Computed values

W substituted for one Mo atom 2.3 Å beneath the Mo/Si-terminated tetragonal MoSi$_{2}$(110) surface by r2SCAN+rVV10 on rescaled rev-vdW-DF2 geometries (remark: the same calculation in rev-vdW-DF2 missed its lab check on pure metals) → ΔE$_{sub}$ (W from W(s), Mo to Mo(s)) 0.48 eV, segregation energy ΔE$_{seg}$ referenced to a like site 4.6 Å beneath the surface (negative values favour this site) 0.02 eV
CF$_{2}$ on clean NiSi(010) (Pnma setting, b the shortest axis), molecular adsorption, coverage 0.89 nm⁻² by r2SCAN+rVV10 (remark: the thin slab distorts; the surface is metastable, as it has a lower form; at best metastable, as a reacted form is lower in r2SCAN+rVV10; a bond of the surface opens) → shortest interfacial C-Si bond, adsorbate C to substrate Si 1.99 angstrom, largest change in d(C–F) from the free to the adsorbed molecule 0.109 angstrom
the gas-phase ion-pair formation e⁻ + Sb(OH) → Sb⁺ + OH⁻ + e⁻ by PBE0-D3(BJ)//ωB97X-D3(BJ) (remark: not checked against measurements; an atom's spin-orbit lowering may be too small) → thermochemical threshold at 0 K 10.15 eV
SiPh(OMe)3 adsorbed on bare TiN(100), molecular adsorption, coverage 0.56 nm⁻² by r2SCAN+rVV10 → shortest interfacial C-Ti bond, adsorbate C to substrate Ti 2.26 angstrom, shortest interfacial O-Ti bond, adsorbate O to substrate Ti 2.28 angstrom, largest Δr(C–C) upon adsorption 0.099 angstrom, largest change in d(Si–O) from the free to the adsorbed molecule 0.045 angstrom, largest change in d(C–O) from the free to the adsorbed molecule 0.020 angstrom
the gas-phase reaction RuCpCl(CO)2 → RuCp(CO)2 + Cl by a collision-limit estimate on CCSD(T)//PBE0-D3(BJ) (remark: not checked against measurements) → log₁₀ of the upper-bound high-pressure-limit rate coefficient in s⁻¹ at 200 °C -18.5, log₁₀ of the upper-bound high-pressure-limit rate coefficient in s⁻¹ at 300 °C -12.3, log₁₀ of the upper-bound high-pressure-limit rate coefficient in s⁻¹ at 400 °C -8.0
the second transition state in the aqueous cleavage of the Si-O bond of Si(OSiH3)2F-OSiH3 (a cluster model of SiO2) by HO2⁻ (keeping its O-O bond), 3 further explicit waters, etchant at 1 mol/L, associative path; at this point: Si-O breaks and H transfer by B3LYP-D4/C-PCM → Si–O(leaving group) distance 2.549 angstrom, magnitude of the imaginary wavenumber 84 cm^-1
indium gallium zinc oxide (InGaZnO$_{4}$) [P2/m], Hg at the Ga position ($\mathrm{Hg_{Ga}}$), cation-ordered cell, M = 0 μB at charge +1, M = 1 μB at charge 0 by HISS (remark: a lower electronic state was found; such values missed their lab check) → reorganisation energy λ for q = +1, starting at the q = 0 equilibrium geometry 0.85 eV, Huang–Rhys S of the final charge state +1 after a vertical transition at the geometry of charge state 0 17, effective mode energy in charge state +1, one-dimensional +1/0 configuration coordinate 43 meV, reorganisation energy λ for q = 0, starting at the q = +1 equilibrium geometry 0.97 eV, Huang–Rhys S of the final charge state 0 after a vertical transition at the geometry of charge state +1 21, effective mode energy in charge state 0, one-dimensional +1/0 configuration coordinate 41 meV
substitutional B at the Pt site 1.0 Å below the Si-terminated PtSi(011) surface, lattice constants ordered b < a < c by rev-vdW-DF2 (remark: a host atom moved far off its site) → vertical position of B above the clean surface's outermost atoms -0.99 angstrom, distance of B from the ideal lattice position 0.78 angstrom, r(B–nearest Si) 1.98 angstrom, r(B–nearest Pt) 2.20 angstrom, Bader net atomic charge Q(B) -1.29 e, maximum relaxation distance of any host atom 1.26 angstrom
cobalt disilicide (CoSi$_{2}$) [Fm$\bar{3}$m], 0.2 at.% Si-rich by r2SCAN + transition-state theory with r2SCAN vibrations (remark: this method missed its lab check on diffusion in compounds; the vibrations may not be converged with the k-points; a lower path may exist) → log10 D_Co (cm²/s) at 100 °C, net transport, not tracer -40.7, log10 D_Co (cm²/s) at 300 °C, net transport, not tracer -27.7, log10 D_Co (cm²/s) at 400 °C, net transport, not tracer -24.1, pre-exponential term D$_{0}$ of Co diffusion (net transport, not tracer) 0.0003 cm²/s
SiH4 adsorbed on Si-terminated tetragonal WSi2(112) by detailed balance with unit sticking on optB88-vdW//rev-vdW-DF2 (remark: the same calculation in rev-vdW-DF2 missed its lab check on binding energies) → log10(k$_{des}$/s⁻¹) at 200 °C 11.0, log10(k$_{des}$/s⁻¹) at 300 °C 11.3, log10(k$_{des}$/s⁻¹) at 400 °C 11.5
osmium (Os) [P6$_{3}$/mmc], unsupported (11$\bar{2}$0) film with a thickness of 0.69 nm, made, 5 ML, T = 300 K, I ∥ [0001] by r2SCAN (remark: not checked against measurements) → ballistic conductance divided by width (G$_{b}$/W) 12.5 G₀/nm, Sharvin conductance per unit cross section G$_{Sh}$/A 1.41 ×10¹⁵ S/m², ballistic conductance per unit area normalised by its bulk value 0.983, relative conductivity σ/σ$_{bulk}$ (constant-τ approximation, same τ for both) 0.484
reaction cyclo[CH2CH2CHCHCH]* → CpH* + H* on Si-terminated C49-TiSi2(021) (axes a < c < b) by optB88-vdW//rev-vdW-DF2 (remark: not checked against measurements) → ΔE$_{rxn}$ (species adsorbed separately) 0.11 eV
α-Al2O3 [R-3c], P on O's site, net spin 1 μB at charge 0 and 0 μB at charge -1 by HISS (remark: such values missed their lab check) → reorganisation energy λ for q = 0, starting at the q = -1 equilibrium geometry 1.23 eV, Huang–Rhys S of the final charge state 0 after a vertical transition at the geometry of charge state -1 16, effective mode energy in charge state 0, one-dimensional 0/-1 configuration coordinate 66 meV, reorganisation energy λ for q = -1, starting at the q = 0 equilibrium geometry 1.26 eV, Huang–Rhys S of the final charge state -1 after a vertical transition at the geometry of charge state 0 16, effective mode energy in charge state -1, one-dimensional 0/-1 configuration coordinate 67 meV
aqueous conversion of [Cd(H3SiO4)(H2O)5]⁺ (octahedral, singlet, ligand bound by 1 O, protonated at O ×3) to [Cd(H3SiO4)(H2O)6]⁺ (pentagonal bipyramidal, singlet, ligand bound by 1 O, protonated at O ×3), balanced by liquid water; ligand, in any protonation state: silicate by ωB97M-V/SMD//B3LYP-D4 with no outer waters (remark: not checked against measurements) → standard Gibbs energy change (ΔG°, 25 °C) 16.1 kJ/mol
amorphous Si$_{3}$N$_{4}$ with surface densities of 4.3 NH$_{2}$ and 4.3 NH per nm², reaction N-H* + HfCp(NMe2)3 → N-Hf(C5H5)(NMe2)2* + HNMe2 (HfCp(NMe2)3 = (cyclopentadienyl)tris(dimethylamido)hafnium) at a full inhibitor layer of butanal (bound by butanal → C4H8O*; 0.9 per nm²), 10 Pa gas pressure, 1.16 nm² cell by transition-state theory on ωB97M-V//r2SCAN+rVV10 (remark: not checked against measurements; its edge-sharing tetrahedra may be unusually reactive; one patch of a glass that a learned potential made; the slab has a lower form; with estimated vibrations) → log10(net TOF / s⁻¹) at 150 °C, without competing reactions 1.1, log10(net TOF / s⁻¹) at 250 °C, without competing reactions 0.3, log10(net TOF / s⁻¹) at 350 °C, without competing reactions -0.4
Si$_{0.5}$Ge$_{0.5}$(100)(2×1) with two H per dimer (one on each atom), etch step (*Ge)Si(OH)3 + H2O(g) → *GeH + Si(OH)4(g) (H2O breaking the last Si-Ge back bond; once the site has reacted with 2 H2O), Si site with initial Si-O bond lengths of 1.63, 1.64 and 1.64 Å and Si-Ge of 2.39 Å, cleavage of the 2.39 Å bond, 1.22 nm² surface cell by r2SCAN+rVV10 (remark: this method missed its lab check on barriers; one random arrangement of the alloy) → activation barrier relative to the adsorbed reactants 1.13 eV, TS energy relative to isolated reactants 0.66 eV
3R-tantalum carbosulfide, r2SCAN-relaxed structure by PBEsol (remark: without dispersion, so weakly bound layers or chains may lie too far apart) → Fermi velocity averaged over the Fermi surface 6.37 ×10⁵ m/s
alpha-cristobalite SiO$_{2}$ (101) surface carrying 4.9 × 10¹⁴ single silanols/cm², band of the Hf-O stretch of OH bonded to Hf (mixed with the Zr-O stretch of O bonded to Hf and Zr; one mode per cell) at the reacting site after the step Hf-O-H* + ZrCl4 → Hf-O-ZrCl3* + HCl (earlier: HfCl4 binds at O-H and loses Cl as HCl, then H2O replaces the grafted group's Cl with OH, releasing HCl (three times)), supercell cross-section 1.6 nm² by PBEsol (remark: such values missed their lab check in r2SCAN+rVV10; the product may have lower forms) → harmonic frequency 633 cm^-1
(2×2) phase of fcc-site O on Ir(111) at 1/4 ML coverage, Cl atom (bonded to Al, and to Ir of the surface) of intact adsorbed AlCl3, coverage 0.98 × 10¹⁴ cm⁻² by PBEsol ΔSCF on r2SCAN+rVV10 geometries (remark: not checked against measurements) → Cl 2p3/2 binding energy shift relative to Cl bonded to Al in gas-phase AlCl$_{3}$ (work function of the adsorbate-free surface added) -2.14 eV
monoclinic (P21/c) HfO2 with Sr on 6.25% of the cation sites and compensating vacancies on 3.12% of the O sites, with the dopants filling adjacent cation planes in turn, normal to the polar phase's b axis, stress-free, Hf30Sr2O62 cell by PBEsol → one third of the trace of the static dielectric tensor at fixed strain 18.0, smallest eigenvalue of the static ε$_{r}$ tensor at zero strain change 15.0, median principal value of the static relative permittivity tensor, constant strain 18.7, largest principal low-frequency dielectric constant, clamped (fixed strain) 20.3
AlMe3 adsorbed on a free monolayer of MoSe2, coverage 0.66 per nm², intact by r2SCAN+rVV10 → Bader net charge on the adsorbed molecule or its fragments -0.01 e, vacuum level shift upon adsorption 0.22 eV
the aqueous equilibrium [Cu(H2O)6]²⁺ + C6H5O7³⁻ ⇌ [Cu(C6H5O7)(H2O)3]⁻ + 3 H2O, ligand, in any protonation state: citrate by LC-ωPBE-D3(BJ)/SMD//B3LYP-D4 with no outer waters (remark: the same calculation in ωB97M-V/SMD missed its lab check; the method's mean absolute error on like measurements is 8.8 log units) → log K for binding at 25 °C 24.1
dissociation of adsorbed P2 into 2 adsorbed P atoms on Mo(110) by rev-vdW-DF2 (remark: not checked against measurements) → ΔE$_{rxn}$ (species adsorbed separately) -1.41 eV
amorphous In-Ga oxide (In:Ga = 2:1), O atom (bonded to 2 In and 1 Ga at 1.86 to 2.13 Å) (the higher in coupling of 2 such), defect-free, quenched sample 1 by r2SCAN (remark: such values missed their lab check; a learned potential made the glass) → ¹⁷O quadrupole coupling C_Q (eQV_zz/h) 5.79 MHz, asymmetry η$_{Q}$ of the quadrupole coupling tensor 0.42
amorphous ternary oxide containing gallium and zinc in a mole ratio of 5 to 1, O atom (bonded to 2 Ga and 1 Zn; 1.90 Å from the defect) at interstitial H (charge +1; as a hydroxyl; nearest metals Ga at 2.3 Å, Ga at 2.4 Å, Ga at 2.5 Å, Ga at 2.5 Å and Ga at 3.1 Å) by LAK on r2SCAN geometries (remark: such values missed their lab check; a learned potential made the glass) → ¹⁷O quadrupole coupling C_Q (eQV_zz/h) -4.26 MHz
amorphous InGaZnO_x (In/Ga/Zn molar ratio 4/2/3), In atom (bonded to 6 O; 2.50 Å from the defect) at interstitial H (charge -1; as a hydroxyl; nearest metals Zn at 2.5 Å, In at 2.5 Å, In at 2.5 Å, In at 2.7 Å and Zn at 2.9 Å) by HSE06 on r2SCAN geometries (remark: such values missed their lab check, which had only other elements; a learned potential made the glass; it may ionize in a larger cell; metals trap two of the electrons, and in HSE06 such forms are almost never as stable as charge +1) → ¹¹⁵In C_Q -239 MHz
lithium metatantalate (LiTaO$_{3}$) [R3c], LiNbO$_{3}$ structure, strained along the (11$\bar{2}$0) normal, in-plane lattice vectors fixed by r2SCAN → stiffness of the softest long-wavelength acoustic mode at a tensile strain of 7.5% 18.2 GPa
adsorbate-free W(110), Mo atom (in ClMoO2; bonded to 2 O and Cl, and to W of the surface) of the adsorbed product of the step MoO2Cl2 → MoO2Cl* + Cl*, coverage 0.88 × 10¹⁴ cm⁻² by RPBE ΔSCF on r2SCAN+rVV10 geometries (remark: not checked against measurements; the product may have lower forms; less sure for a transition metal in a compound) → ΔBE(Mo 3d5/2) vs. Mo bonded to 2 O and 2 Cl in MoO$_{2}$Cl$_{2}$(g) after adding Φ of the adsorbate-free surface -6.02 eV
a single Mo adatom on Cu(111) with a quarter monolayer of Cl by r2SCAN+rVV10 (remark: the adatom is metastable, as it's lower once it enters or rearranges the surface; functionals disagree on its spin; the added element's arrangement is assumed) → shortest adatom–Cl bond length at the global-minimum site 2.35 angstrom, elevation above the unadsorbed surface's outermost atom at the energetically lowest site 0.29 angstrom, Bader charge at the lowest-energy site 1.22 e, magnitude of the adatom's Hirshfeld magnetic moment (spin only) at the lowest-energy site 2.57 μ_B
free pair of neutral krypton and iodine atoms, sign convention: + for a positive I end, state: lowest found by scalar-relativistic r2SCAN → μ at 1.3 Å separation 0.01 D, μ at 1.4 Å separation -0.09 D, μ at 1.5 Å separation -0.07 D, μ at 1.6 Å separation 0.04 D, μ at 1.8 Å separation -1.34 D, μ at 2 Å separation -2.62 D
HNMe2 adsorbed on bare InP(110), molecular adsorption, coverage 0.68 nm⁻² by ωB97M-V//r2SCAN+rVV10 (remark: the same calculation in r2SCAN+rVV10 missed its lab check) → adsorption energy (negative if bound) -1.50 eV
hexagonal lanthanum(III) oxide [P$\bar{3}$m1], Mn at the La position ($\mathrm{Mn_{La}}$), total magnetic moment 4 μB for q = 0 and 5 μB for q = -1 by r2SCAN (remark: the host also self-traps holes; such energies were too low in their lab check) → vertical optical emission energy, defect to valence band, charge -1 before capture 0.33 eV